Simulation summary

1. Li$_{2}$SnBr$_{6}$ [R-3], external pressure of 4 GPa: HSE06+D3 lowest optical phonon frequency at Γ (imaginary shown as negative) 82.55 cm^-1
2. Ni$_{2}$InF$_{8}$ [C2/m], at the lattice parameters of Pd$_{2}$InF$_{8}$: rVV10 (remark: doubtful) lowest optical phonon frequency at Γ (imaginary shown as negative) 77.63 cm^-1
3. Hf$_{3}$C$_{2}$ [P-3m1]: DFT-PBEsol lowest optical phonon frequency at Γ (imaginary shown as negative) 95.82 cm^-1
4. Hf2BiN [P63/mmc]: optB88-vdW lowest optical phonon frequency at Γ (imaginary shown as negative) 41.46 cm^-1
5. CuIn$_{4}$AlTe$_{8}$ [P-42m]: DFT-PBEsol lowest optical phonon frequency at Γ (imaginary shown as negative) 33.26 cm^-1
6. Cu$_{2}$ZnSiS$_{2}$Se$_{2}$ [Fmm2], -3% biaxial strain in (001), no Poisson relaxation: DFT-HSE06 lowest optical phonon frequency at Γ (imaginary shown as negative) 67.36 cm^-1
7. Co$_{3}$PtN [Pm-3m], under biaxial strain of -2% in the (001) plane: DFT-HSE06 lowest optical phonon frequency at Γ (imaginary shown as negative) 139.2 cm^-1
8. Na2SnTeO6 [R-3]: DFT-HSE06 lowest optical phonon frequency at Γ (imaginary shown as negative) 78.86 cm^-1
9. BaRu$_{2}$AsP [I4mm]: PET-OMAD-S (machine-learned potential) lowest optical phonon frequency at Γ (imaginary shown as negative) 83.01 cm^-1
10. Pr$_{2}$Zr$_{2}$O$_{5}$S$_{2}$ [I4/mmm]: MACE-MPA-0 (machine-learned potential) lowest optical phonon frequency at Γ (imaginary shown as negative) 47.40 cm^-1
11. Cd$_{2}$HgBe$_{2}$Se$_{5}$ [R3m]: DFT-PBEsol lowest optical phonon frequency at Γ (imaginary shown as negative) 21.81 cm^-1
12. CaAuP [P6$_{3}$/mmc]: DFT-HSE06 lowest optical phonon frequency at Γ (imaginary shown as negative) 56.62 cm^-1
13. Mn$_{2}$InGa [P4/mmm], at the lattice parameters of Ti$_{2}$InGa: DFT-PBEsol lowest optical phonon frequency at Γ (imaginary shown as negative) 66.57 cm^-1
14. D022 TaPt$_{3}$ [I4/mmm]: EAM (force field) lowest optical phonon frequency at Γ (imaginary shown as negative) 81.48 cm^-1
15. Mg2ScSn [P4/mmm], at 4 GPa: DFT (LDA) lowest optical phonon frequency at Γ (imaginary shown as negative) 162.4 cm^-1
16. Rb$_{2}$K$_{2}$CdSb$_{2}$ [R-3m]: DFT-r2SCAN lowest optical phonon frequency at Γ (imaginary shown as negative) 24.92 cm^-1, κ$_{l}$,avg (300 K) 0.696 W/(m·K), basal-plane (⊥ c) lattice thermal conductivity at room temperature 0.735 W/(m·K), c-axis lattice thermal conductivity at room temperature 0.617 W/(m·K), direction-averaged lattice contribution to the thermal conductivity at room temperature with every element isotopically pure 0.697 W/(m·K)
17. CdZn$_{4}$S$_{4}$Te [R3m]: DFT-r2SCAN lowest optical phonon frequency at Γ (imaginary shown as negative) 33.99 cm^-1, basal-plane (⊥ c) lattice thermal conductivity at room temperature 9.476 W/(m·K)
18. YPt$_{2}$NiB [P4/mmm]: DFT-r2SCAN lowest optical phonon frequency at Γ (imaginary shown as negative) -91.10 cm^-1
19. ZrPt$_{2}$Se$_{6}$ [P-3m1], external pressure of 8 GPa: GFN1-xTB (tight binding) lowest optical phonon frequency at Γ (imaginary shown as negative) 25.43 cm^-1
20. GeSi$_{6}$C [R3m]: PET-OMat-S (machine-learned potential) lowest optical phonon frequency at Γ (imaginary shown as negative) 87.58 cm^-1
21. YCoAl$_{2}$ [Cmcm], uniaxial strain ∥ [100]: +1.5%: DFT-PBEsol lowest optical phonon frequency at Γ (imaginary shown as negative) 119.1 cm^-1
22. Y$_{2}$ZnSi$_{2}$ [Immm]: PET-MAD-S 1.6 (machine-learned potential) lowest optical phonon frequency at Γ (imaginary shown as negative) 100.5 cm^-1
23. Pb2AlTaO6 [Fm-3m]: DFT-PBEsol lowest optical phonon frequency at Γ (imaginary shown as negative) 30.71 cm^-1, average electronic part of the relative permittivity 6.569, isotropically averaged refractive index n(λ → ∞) 2.563, birefringence (n$_{e}$ − n$_{o}$) 0.000
24. Ge4C [R3m], +3% biaxial strain in the (0001) plane: DFT-r2SCAN lowest optical phonon frequency at Γ (imaginary shown as negative) 53.92 cm^-1
25. Mg$_{5}$SSe$_{4}$ [Immm], uniaxial strain ∥ [010]: +2.4%: DFT-PBEsol lowest optical phonon frequency at Γ (imaginary shown as negative) 81.47 cm^-1, κ$_{l}$,avg (300 K) 4.925 W/(m·K), direction-averaged lattice contribution to the thermal conductivity at room temperature with every element isotopically pure 4.978 W/(m·K)
26. tungstenite (WS$_{2}$) [P6$_{3}$/mmc], [0001], [1-100] shear strain component = +2.25%: PET-MAD-S 1.6+D3(BJ) (machine-learned potential) lowest optical phonon frequency at Γ (imaginary shown as negative) 17.16 cm^-1
27. MgAgZn [P-6m2]: DFT-HSE06 lowest optical phonon frequency at Γ (imaginary shown as negative) 42.79 cm^-1
28. monoclinic AlNbO$_{4}$ [C2/m], uniaxial strain ∥ [010]: +3%: DFT-PBEsol lowest optical phonon frequency at Γ (imaginary shown as negative) 102.1 cm^-1, average electronic part of the relative permittivity 4.214, isotropically averaged refractive index n(λ → ∞) 2.053
29. Ca2CuO3 [Immm], -3% uniaxial strain along [100], other dimensions held: PET-OMat-S (machine-learned potential) lowest optical phonon frequency at Γ (imaginary shown as negative) 158.9 cm^-1
30. BAlPSb [R3m]: DFT (LDA) lowest optical phonon frequency at Γ (imaginary shown as negative) 101.1 cm^-1
31. BaSiO$_{3}$ [R-3m], +2.4% biaxial strain in (11-20), no Poisson relaxation: DFT-PBEsol lowest optical phonon frequency at Γ (imaginary shown as negative) -124.2 cm^-1, average electronic part of the relative permittivity 3.973, isotropically averaged refractive index n(λ → ∞) 1.993; vs lab value: unstrained BaSiO3 (P212121): refractive index = 1.67
32. NbSiAs [P4/nmm], at the lattice parameters of NbSiSb: optB88-vdW lowest optical phonon frequency at Γ (imaginary shown as negative) 84.58 cm^-1